DFT results

crystal	case	theory	remark	favored charge state at E_F = E_V of orthorhombic HfO2 [e]	preferred charge state with E_F at the bottom of the conduction band of orthorhombic HfO2 [e]
interface-adjacent O vacancy for o-HfO2(100) on a-SiO2	d = 4.4 Å from interface 1 into a-SiO2, local coordination 2 × Si	HISS	one site in one model; shallow levels aren't counted	2	0.00